Compound  Symmetry  Case  Functional  Remark  Base-10 logarithm of the number of vacancies per host atom needed to bind half of the chlorine atoms at 100 °C  Base-10 logarithm of the number of vacancies per host atom needed to bind half of the chlorine atoms at 400 °C  Base-10 logarithm of the number of vacancies per host atom needed to bind half of the chlorine atoms at 800 °C
diniobium nitride  #162  V_N–Cl complex, energetically most favorable N site  PBEsol on rescaled r2SCAN geometries  not checked against measurements; the lowest interstitial has a host atom off its site, which may take a high barrier to reach; in the undisturbed crystal it would dissolve less, bind to vacancies more strongly and perhaps move faster  -30.0  -16.6  -10.3
tantalum diboride  #191  V_B–Cl complex  r2SCAN+rVV10 on rescaled r2SCAN geometries  not checked against measurements; the real crystal is probably full of vacancies, unlike this ideal one; the small cell strains the interstitial, raising its energy  -34.3  -19.4  -12.6